First-principles data

Within r2SCAN+rVV10, Zr₂Ti₃Ni₂ (No. 12) is found to have a mean density of states in a window of roughly ±0.2 eV centred on EF of 0.970 states/eV per atom.
A (001) film of Sc2GaSn3 (about 8 Å thick (on the ordered crystal's own axes), with Ge for the outermost Sn) was studied in DFT-HSE06 (remark: doubtful), where its mean density of states in a window of roughly ±0.2 eV centred on EF equals 0.792 states/eV per atom.
Within AM05, Nb3Al2 (P4/mbm) is found to have a mean density of states in a window of roughly ±0.2 eV centred on EF of 0.409 states/eV per atom.
Within DFT-PBEsol, a (110) slab of YPd₂Sn (with a thickness of about 7 Å) is found to have a mean density of states in a window of roughly ±0.2 eV centred on EF of 0.398 states/eV per atom.